Calculations on neutral V_Se (site 3 of 3) in monoclinic gallium(III) selenide (Ga2Se3) (space group C2/m) (30-atom supercell, Ga-rich conditions) with r2SCAN+D4 yield a formation energy E_f of 0.5 eV.

Calculations on a neutral As vacancy (site 5 of 8) in Ga3Al5As8 (space group Pm) (64-atom cell, from the pure elements) with r2SCAN+D3(BJ) (remark: doubtful: it includes the strain energy of another functional's geometry) yield a formation energy E_f of 4.6 eV.

Calculations on a neutral S vacancy (next to 1 Ag and 3 Ni) in Ni6AgS8 (space group R-3) (30-atom cell, from the pure elements) with DFT-HSE06 (remark: doubtful: it includes the strain energy of another functional's geometry) yield a formation energy E_f of 0.8 eV.

Calculations on neutral Si_i in tetragonal HfCoSi (space group P4/nmm) (pure-element reservoirs, 24-atom supercell) with DFT-PBEsol yield a formation energy E_f of 2.8 eV.

With SevenNet-l3i5 (machine-learned potential), we obtain for a neutral Pt-on-Ca antisite in Ca2PtO4 (space group Pbam) (28-atom cell, from the pure elements) a formation energy E_f of 6.1 eV.

Calculations on neutral Cs_i in trigonal Cs2Y2S3Te (space group P3m1) (pure-element reservoirs, 32-atom supercell) with DFT (LDA) (remark: doubtful: it includes the strain energy of another functional's geometry) yield a formation energy E_f of 1.8 eV.

With PET-OMAD-S (machine-learned potential), we obtain for neutral V_Ag (site 5 of 7) in orthorhombic AuAg14Bi (space group Amm2) (pure-element reservoirs, 32-atom supercell) a formation energy E_f of 1.0 eV.

Calculations on a neutral As-on-Mn antisite in RbMnAs (space group P4/nmm) (24-atom cell, from the pure elements) with DFT-PBEsol yield a formation energy E_f of 1.3 eV.

With DFT-r2SCAN, we obtain for neutral N_i in carbon nitride imide (HC2N3) (pure-element reservoirs, 48-atom supercell) a formation energy E_f of 7.3 eV.

With DFT-r2SCAN, we obtain for neutral V_Ge (next to 6 Ge, 2 Nb, 3 Si and 3 Ti) in monoclinic TiSiNbGe3 (space group C2) (pure-element reservoirs, 36-atom supercell) a formation energy E_f of 1.3 eV.

With N12, we obtain for a neutral Sn vacancy (site 1 of 2) in Cd3ZnSn2O8 (space group Pm) (28-atom cell, from the pure elements) (remark: doubtful: it includes the strain energy of another functional's geometry) a formation energy E_f of 10.5 eV.

With DFT-PBEsol, we obtain for neutral Kr_i in orthorhombic strontium lutetium oxide (SrLu2O4) (space group Cmcm) (pure-element reservoirs, 28-atom supercell) a formation energy E_f of 7.0 eV.